Computed values

According to PBEsol ΔSCF on r2SCAN+rVV10 geometries, a C atom (in C5H9N2, which has no bond to the surface; bonded to H and 2 N) of reacted 1,3-dimethylimidazol-2-ylidene (turned into C5H9N2 (with H from the slab, with no bond to the surface)) on 4H-SiC(0001), with one OH on each top Si atom (coverage 1.02 per nm²) (remark: an idealized termination; other products may be lower) has a BE(C 1s) relative to E_vac of the surface prior to adsorption (single-line experimental calibration) of 292.52 eV and a carbon 1s core-electron binding energy shift (ΔCEBE) from the same level in the substrate of 4.65 eV.
According to PBEsol ΔSCF on r2SCAN+rVV10 geometries, a C atom (bonded to 3 H and Al) of intact adsorbed AlMe2Cl on pristine monoclinic HfO2(-111) (areal coverage of 0.76 per square nanometer) (remark: its lab check passed, but had no case like this) has a BE(C 1s) relative to E_vac of the surface prior to adsorption (single-line experimental calibration) of 288.56 eV.
According to PBEsol ΔSCF on r2SCAN+rVV10 geometries, a C atom (bonded to 3 H and O) of intact adsorbed MeOH on clean Al(111) surface (areal coverage of 0.91 per square nanometer) (remark: its lab check passed, but had no case like this) has a C 1s core-electron binding energy (CEBE) from EF on a scale anchored to one measured line of 287.02 eV.
According to RPBE ΔSCF on r2SCAN+rVV10 geometries, a C atom (in C14H17Ru; bonded to 2 H and 2 C; one of 2 alike) of the adsorbed product of the step Ru(EtCp)2 → C14H17Ru* + H* (Ru(EtCp)2 dissociates at a C-H bond of an ethyl's CH3) on clean Ir(111) surface (areal coverage of 0.98 per square nanometer) (remark: its lab check passed, but had no case like this; the product may have lower forms) has a C 1s core-electron binding energy (CEBE) from EF on a scale anchored to one measured line of 284.47 eV.
At the HSE06 ΔSCF on r2SCAN+rVV10 geometries level, a C atom (in C3H6O; bonded to O and 2 C, and to O of the surface) of reacted acetone (inserted into a surface Si-O bond) on dried non-crystalline SiO2 with strained, surface-exposed Si and free OH at an areal density of 1.4 nm⁻² (areal coverage of 0.69 per square nanometer) (remark: its lab check passed, but had no case like this; one small patch, and a learned potential made the glass; the surface is metastable, as it has a lower form; other products may be lower) shows a BE(C 1s) relative to E_vac of the surface prior to adsorption (single-line experimental calibration) of 294.24 eV.
At the PBEsol ΔSCF on r2SCAN+rVV10 geometries level, a C atom (in C6H18N3Ti; bonded to 3 H and N; one of 6 alike) of the adsorbed product of the step O-H* + Ti(NMe2)4 → O-Ti(NMe2)3* + HNMe2 on hydroxylated anatase TiO2(001), with 4.7 terminal OH per nm² (coverage 0.78 per nm²) (remark: its lab check passed, but had no case like this; the real surface's full reconstruction is left out; the product may have lower forms) shows a BE(C 1s) relative to E_vac of the surface prior to adsorption (single-line experimental calibration) of 290.60 eV.
According to PBEsol ΔSCF on r2SCAN+rVV10 geometries, a C atom (in C3H9Si; bonded to 3 H and Si; one of 3 alike) of the adsorbed product of the step SiMe3(NMe2) → SiMe3* + NMe2* on GaAs(110) (clean surface) (areal coverage of 0.74 per square nanometer) (remark: its lab check passed, but had no case like this; the product may have lower forms) has a BE(C 1s) relative to E_vac of the surface prior to adsorption (single-line experimental calibration) of 288.96 eV.
According to r2SCAN ΔSCF on r2SCAN+rVV10 geometries, a C atom (in C4H9O; bonded to 3 H and C) of reacted butanal (turned into C4H9O (with H from the slab, on Ru)) on H_fcc/Ru(0001) at θ_H = 1 (areal coverage of 0.99 per square nanometer) (remark: its lab check passed, but had no case like this; other products may be lower; the hole is probably overscreened in this small cell) has a C 1s core-electron binding energy (CEBE) from EF on a scale anchored to one measured line of 284.71 eV.